Computed values

| Compound | Symmetry | Case | Method | Remark | max. atomic spin moment ms [μB] |
|---|---|---|---|---|---|
| LaMnSbO6 | P312 | at 3 GPa | HSE06 | - | 2.748 |
| trigonal Ba3HfMn2O9 | #164 | applied [0001]–[11-20] shear of +3% | PBEsol+U | - | 2.854 |
| orthorhombic Ba2CoCrO5 | #46 | - | PBE+U | - | 2.590 |
| monoclinic Sr2CrNbO6 | #12 | magnetic moments reversed on every other (001) plane | HSE06 | - | 2.773 |
| MnNiSe2O8 | P-3m1 | - | mTASK | not the ground state | 4.736 |
| trigonal RuAgF6 | #163 | pressure: 10 GPa | B1WC | - | 2.106 |
| monoclinic VCrCl4I2 | #12 | - | CAM-B3LYP | not the ground state | 2.926 |
| CsScMnBr6 | P312 | - | MS1 | - | 4.546 |
| trigonal VSn2Pt2S10 | #164 | - | TASK | - | 1.666 |
| monoclinic Ca2Cu2Cr2TeS5 | #6 | - | SCAN+rVV10 | - | 3.047 |
| orthorhombic BaCe2O4 | #63 | - | HSE06 | - | 0.970 |
| tetragonal BaLa2FeS5 | #140 | magnetic moments reversed on every other (101) plane | WC | - | 2.997 |